When ZnS (P3m1) (-3.6% uniaxial strain along [0001], other dimensions held) is calculated with RPBE, the mean electron effective mass is 0.20 m_e. In experiments on unstrained ZnS (phase not stated), the electron mass is 0.28 m_e (at Γ).